{"compound": "CH3C(CH)C(CH2)(CH3)O(a) → CH3C(C)C(CH2)(CH3)O(a) + H(a) on the Ru(0001) facet", "method": "r²SCAN+rVV10//rev-vdW-DF2", "remark": "not checked against measurements", "reaction energy (each species adsorbed separately) [eV]": -0.59}
{"compound": "surface reaction HCl(ads) → Cl(ads) + H(ads) on Si-terminated CoSi2(111)", "method": "RPBE//rev-vdW-DF2", "remark": "not checked against measurements", "reaction energy (each species adsorbed separately) [eV]": -0.81}
{"compound": "the reaction MoCp(CO)2(NO)(g) + 3/4 chd(g) → Mo(s) + 3/4 C6H6(g) + CpH(g) + 3/2 CO2(g) + 1/2 HCN(g) + 1/4 N2(g)", "system": "chd: 1,3-cyclohexadiene", "method": "r²SCAN+rVV10//rev-vdW-DF2", "remark": "this method missed its lab check, putting depositions too far uphill", "electronic reaction energy [eV]": -1.00, "reaction free energy with each gas at 1 bar (200 °C) [eV]": -2.48, "reaction free energy with each gas at 1 bar (300 °C) [eV]": -2.77, "reaction free energy with each gas at 1 bar (400 °C) [eV]": -3.06}
{"compound": "single gas-phase pair of neutral He and Au atoms", "system": "He → Au (at rest), vs. E_lab, classical scattering on the repulsive part of V(r), lowest state found", "method": "scalar-relativistic r²SCAN", "remark": "not checked against measurements", "nuclear stopping cross section (at 102 eV) [eV Å²]": 6.90, "nuclear stopping cross section (at 306 eV) [eV Å²]": 11.1, "nuclear stopping cross section (at 1020 eV) [eV Å²]": 16.2, "nuclear stopping cross section (at 3061 eV) [eV Å²]": 19.5}
{"compound": "monoclinic ZrO2(-111) hydroxylated to 4.5 bridged OH groups/nm²", "system": "C atom (in C3H7Cl2Si; bonded to 2 H and 2 C) of reacted Si(nPr)Cl3 (split into C3H7Cl2Si (on O and Zr) and Cl (on Zr)), areal coverage of 0.75 per square nanometer", "method": "PBEsol ΔSCF on r²SCAN+rVV10 geometries", "remark": "its lab check passed, but had no case like this; other products may be lower", "core-level C 1s binding energy (from the vacuum level of the adsorbate-free surface, calibrated to one measured line) [eV]": 289.21}
{"compound": "OH* → H* + O* on Si-terminated tetragonal WSi2(112)", "method": "RPBE//rev-vdW-DF2", "remark": "the surface itself rearranges", "activation barrier from the adsorbed reactant [eV]": 1.67}
{"compound": "anti-CdI2-type dititanium oxide", "system": "r²SCAN geometry", "method": "PBEsol", "mean Fermi velocity [×10⁵ m/s]": 4.42}
{"compound": "gas-phase ion-pair formation e⁻ + Ge(OH)(OiPr) → Ge(OiPr)⁺ + OH⁻ + e⁻", "method": "ωB97M-V//ωB97X-D3(BJ)", "remark": "not checked against measurements", "thermochemical threshold energy at 0 K [eV]": 9.03}
{"compound": "am-InGaZnO4", "system": "O atom (neighbours Ga at 1.81 Å (which has 4 O), In at 2.14 Å (5 O), In at 2.60 Å (6 O); 2.55 Å from the defect) at interstitial H (charge -1; as H on metal; nearest metals Ga at 1.6 Å, In at 2.1 Å, In at 2.7 Å, Zn at 3.3 Å and In at 3.4 Å)", "method": "LAK ΔSCF on r²SCAN geometries", "remark": "not checked against measurements; a learned potential made the glass; usually not the lowest form at this charge; without the cell's charged background, about 0.2 eV higher per unit of positive charge", "core-level O 1s binding-energy shift (relative to its element's mean in the defect-free film) [eV]": -0.85}
{"compound": "antipolar orthorhombic (Pbca) Hf0.5Zr0.5O2 with Ge on 6.25% of the cation sites and uncompensated vacancies on 1.56% of the O sites", "system": "stress-free, one quasi-random Hf15Zr15Ge2O63 cell", "method": "LDA", "remark": "not checked against measurements", "theoretical band gap (counting any defect levels) [eV]": 2.68}
{"compound": "amorphous mixed oxide of indium, gallium and zinc in the atomic proportions 2:1:1", "system": "O atom (bonded to 2 In, 1 Ga and 1 Zn; 2.78 Å from the defect) at an O vacancy holding one H (charge +1; as H on metal; the missing O was bonded to 1 In, 1 Ga and 1 Zn; nearest metals Ga at 1.8 Å, In at 2.3 Å, Zn at 2.6 Å, Ga at 3.3 Å and Zn at 3.5 Å)", "method": "r2SCAN", "remark": "not checked against measurements; a learned potential made the glass; without the cell's charged background, about 0.2 eV higher per unit of positive charge; with the core hole its sign may differ", "initial-state O 1s binding-energy shift (relative to its element's mean in the defect-free film) [eV]": 0.45, "initial-state O 1s binding-energy shift (relative to the same atom without the defect) [eV]": 0.19}
{"compound": "gaseous CHF2CF2", "system": "name: 1,1,2,2-tetrafluoroethyl radical", "method": "ωB97M-V//ωB97X-D3(BJ)", "change in the cation's energy on relaxing from the neutral's geometry [eV]": -1.39, "change in the anion's energy on relaxing from the neutral's geometry [eV]": -1.06}